Computed values

triclinic Na₄Li₄HfTiO₈ in P1̄ was studied in MACE-MPA-0 (machine-learned potential), where its lowest q = 0 optical phonon frequency ν_opt (minus sign if imaginary) equals -32.87 cm^-1.
Within HSE06 hybrid DFT, cubic CrCu₇ in Fm3̄m is found to have an average volume per atom of 12.6 Å3/atom.
FePdS2 in P-6m2 was studied in HSE06 hybrid DFT, where its computed bandgap equals 0.00 eV.
Within SevenNet-l3i5 (machine-learned potential), monoclinic VZnCd₂Al₃ in C2/m is found to have a modulus of rigidity (Hill average) of 42.20 GPa, a Hill-averaged Young's modulus of 110.8 GPa, a Poisson's ratio (Voigt–Reuss–Hill average) of 0.313, an isotropic aggregate V_P of 5.299 km s⁻¹, a S-wave velocity of the polycrystalline material of 2.764 km s⁻¹ and a Debye temperature from elastic constants of 350.5 K.
Within r2SCAN meta-GGA, monoclinic C₆H₁₄Se₅ in C2 (at 3 GPa) is found to have an electron effective mass of 0.88 m0.
Within SG4, monoclinic Sr₄CuAg₃Zn₂ in Cm is found to have a computed bandgap of 0.00 eV.
Within DFT (PBEsol), orthorhombic La₂TiGeO₇ in Cmc2₁ (applied [001]–[100] shear of +1.5%) (remark: doubtful) is found to have an electron effective mass of 2.66 m0.
Within DFT (PBEsol), rhombohedral BiNi₂GaO₆ in R3 (under biaxial strain of -3.6% in the (112̄0) plane) is found to have a density of states within about 0.2 eV of the Fermi energy of 0.379 states/eV per atom, a spin polarization around the Fermi energy of -17.32 %, a largest atomic spin magnetic moment of 0.952 μ_B, a total energy per atom referenced to zero strain of 20.69 meV/atom and a mean in-plane stress (negative in compression) of -9.037 GPa.
tetragonal Ba₂TlNbO₆ in I4/m was studied in DD-r2SCANH, where its computed minimum direct band gap equals 4.316 eV.
Mg2GeO4 in Fd-3m (at 2.5 GPa) was studied in HLE17 (remark: doubtful), where its harmonic average of the effective mass of holes over crystal directions equals 1.135 m0.
Y3Au in Cmcm was studied in MACE-MPA-0 (machine-learned potential), where its average volume per atom equals 28.5 Å3/atom.
Within rev-vdW-DF2, trigonal HfTiVSe₆ in P3m1 is found to have a density of states within about 0.2 eV of the Fermi energy of 0.379 states/eV per atom, a spin polarization around the Fermi energy of 42.37 % and a largest atomic spin magnetic moment of 1.183 μ_B.
cubic TaRhCoZn in F4̄3m was studied in rMS-RPBEl, where its net magnetization equals 0.25 μB/atom.
tetragonal Fe₃CoAl₄ in P4/mmm was studied in WC, where its density of states within about 0.2 eV of the Fermi energy equals 0.874 states/eV per atom, its spin polarization around the Fermi energy equals -67.75 % and its largest atomic spin magnetic moment equals 0.747 μ_B.
trigonal Hf₃Zr₆Ti₃Fe₂Se₄ in P31m was studied in MS-B86bl, where its density of states within about 0.4 eV of the Fermi energy equals 0.764 states/eV per atom.
Ag2CO3 in P21/m (-1% uniaxial strain along [001]) was studied in evGW@r2SCAN, where its computed minimum direct band gap equals 3.582 eV.
Within mBEEF, orthorhombic SnSiGe₂ in Pmc2₁ (remark: doubtful: it includes the strain energy of another functional's geometry) is found to have a ΔE_f of 0.08 eV per atom.
Within r2SCAN meta-GGA, hexagonal Mn₃N in P6₃22 (under biaxial strain of -0.8% in the (101̄0) plane) is found to have an average volume per atom of 11.4 Å3/atom.
Within rev-vdW-DF2, trigonal VSn₂PtSe₈ in P3̄m1 is found to have a ΔE_f of -0.39 eV per atom.
Within MACE-MPA-0 (machine-learned potential), tetragonal K₅PdAgO₂ in P4/mmm (uniaxially strained by -1% along [001]) is found to have an average volume per atom of 30.2 Å3/atom.
Mo2NbW5 in Cmmm was studied in r2SCAN meta-GGA, where its incompressibility equals 288 GPa.
triclinic InTeO₃H in P1̄ was studied in optB86b-vdW (remark: doubtful: it includes the strain energy of another functional's geometry), where its ΔE_f equals -0.96 eV per atom.
Within HSE12, cubic TaMo₁₅ in Pm3̄m (under biaxial strain of +0.5% in the (001) plane) is found to have an average volume per atom of 15.6 Å3/atom.
Within PBEsol+DMFT, trigonal V₂W₂S₇Te in P3m1 is found to have a largest persistent d-electron local moment in the paramagnet of 0.639 μ_B, a max. instantaneous d moment of 1.909 μ_B and a mass enhancement m*/m of 1.542.